Q: What does r²SCAN+rVV10 give for a (101) slab of CsOsO₄ in Pbcn (remark: perhaps lowered by a distortion)?
A: The E_surf is 0.09 J/m².

Task: estimate the DFT-r2SCAN result for a (110) slab of IrInP₆ in Pn-3.
Answer: E_surf 0.81 J/m²

Task: estimate the DFT-r2SCAN result for a (101) slab of InAs₃O₉ in Pna2₁ (remark: may be polar).
Answer: E_surf 0.73 J/m²

Task: estimate the DFT-r2SCAN result for a (21-31) slab of Cs₃K₃Ge₄O in P6₃mc (remark: may be polar).
Answer: E_surf 0.28 J/m²

Q: What does DFT-r2SCAN give for a (021) slab of Zr₄CAs in Cmc2₁?
A: The E_surf is 1.57 J/m².

Task: estimate the DFT-r2SCAN result for a (110) slab of Mg₁₃In₄Al₁₂ in I-43m.
Answer: E_surf 0.66 J/m²

Q: What does DFT-r2SCAN give for the (201) surface of Mg3(SO4)2(SeO4) in Cmcm (remark: may be polar)?
A: The E_surf is 0.93 J/m².

Task: estimate the DFT-r2SCAN result for a (10-14) slab of CrTiN₂ in R-3m.
Answer: E_surf 1.50 J/m²